{"formula": "CaLaN4", "sg": "C2", "case": "neutral interstitial N, 24-atom host supercell", "xc": "r²SCAN", "maximum host-atom displacement [Å]": 0.329}
{"formula": "Cd2SnSiO6", "sg": "R3", "case": "neutral O vacancy (next to 1 Si), 40-atom cell", "xc": "HSE", "maximum host-atom displacement [Å]": 0.399}
{"formula": "BaSn2Te3", "sg": "Pmc21", "case": "neutral Te interstitial, 24-atom cell", "xc": "r²SCAN", "maximum host-atom displacement [Å]": 1.556}
{"formula": "RbGeVCl6", "sg": "P312", "case": "neutral interstitial He, 27-atom host supercell", "xc": "r²SCAN", "maximum host-atom displacement [Å]": 0.035}
{"formula": "NaAg2AlF6", "sg": "R-3", "case": "neutral interstitial H, 30-atom host supercell", "xc": "r²SCAN", "maximum host-atom displacement [Å]": 1.109}
{"formula": "HfTiBr6", "sg": "P-31m", "case": "neutral interstitial H, 24-atom host supercell", "xc": "r²SCAN+D3(BJ)", "maximum host-atom displacement [Å]": 0.568}
{"formula": "Sr2Ir3AgGa4", "sg": "P-4m2", "case": "neutral interstitial O, 30-atom host supercell", "xc": "r²SCAN", "maximum host-atom displacement [Å]": 0.314}
{"formula": "ScAl2B3N6", "sg": "Cm", "case": "neutral B interstitial, 36-atom cell", "xc": "r²SCAN", "maximum host-atom displacement [Å]": 1.391}
{"formula": "Na2CdSnBr6", "sg": "R3", "case": "neutral interstitial Br, 30-atom host supercell", "xc": "HSE", "maximum host-atom displacement [Å]": 1.317}
{"formula": "Sc8Te", "sg": "P-62m", "case": "neutral interstitial B, 27-atom host supercell", "xc": "r²SCAN", "maximum host-atom displacement [Å]": 0.129}
{"formula": "Cd4HgS2Se3", "sg": "P1", "case": "neutral interstitial Hg, 30-atom host supercell", "xc": "HSE", "maximum host-atom displacement [Å]": 0.281}
{"formula": "Ca2PbI6", "sg": "P-31m", "case": "neutral O interstitial, 27-atom cell", "xc": "r²SCAN+D3(BJ)", "maximum host-atom displacement [Å]": 0.874}